Computed values

1. tetragonal beryllium fluoride (space group #82): DFT-r2SCAN formation energy -3.4 eV per atom; vs observed: BeF2 (phase not stated): formation enthalpy -240 kcal/mol
2. tetragonal strontium zinc fluoride (SrZnF₄) (space group #88): r2SCAN0 calculated least direct gap 8.85 eV, density 4.47 g/cm³, energy above competing phases 20 meV/atom
3. orthorhombic strontium calcium tin selenide (Sr₂CaSnSe₄) (space group #65): DFT-r2SCAN magnetic moment 0.0 μB per atom
4. tetragonal potassium aluminum telluride (KAlTe₂) (space group #140): r2SCAN+rVV10 magnetic moment 0.0 μB per atom
5. rhombohedral F₆Mn₃Si₂ (space group #166): r2SCAN+U formation energy -2.1 eV per atom
6. hexagonal vanadium ruthenium carbide (V₂Ru₂C) (space group #194): DFT-r2SCAN volume 12 Å³ per atom
7. tetragonal intermetallic WPt₂Zn (space group #123): DFT-r2SCAN magnetic moment 0.0 μB per atom
8. tetragonal thallium(I) fluoride (space group #129): DFT-HSE06 calculated band gap 3.6 eV
9. tetragonal calcium chromium phosphide (CaCr₂P₂) (space group #139): DFT-r2SCAN formation energy -0.8 eV per atom
10. tetragonal La₄P₃S₂Th (space group #139): DFT-r2SCAN density 5.95 g/cm³, energy above competing phases 18 meV/atom, cohesive energy 5.85 eV/atom, states at Fermi level 0.39 per eV per atom
11. trigonal lithium barium lanthanum nitride (Li₂Ba₂LaN₃) (space group #156), species: BN: rev-vdW-DF2 energy given off on taking up solid BN 1.16 eV per formula unit of BN, mass that the first step takes up as BN 5.3 %
12. hexagonal intermetallic UNi (space group #194): DFT-r2SCAN calculated band gap 0.0 eV
13. Zn7Mn2O9 (space group P31m): r2SCAN+U formation energy -1.8 eV per atom
14. MnHfTaO6 (space group Pc): DFT-PBE formation energy -2.7 eV per atom
15. Sr2NiWO6 (space group I4/m): DFT-PBE magnetic moment 0.0 μB per atom
16. tetragonal intermetallic EuAu₂Ga₂ (space group #139): DFT-r2SCAN largest atomic moment 6.83 μB, magnetisation 0.00 T, size of the spin polarisation at Fermi level 0.0 %, lead of parallel spins over the best other order -3 meV per magnetic atom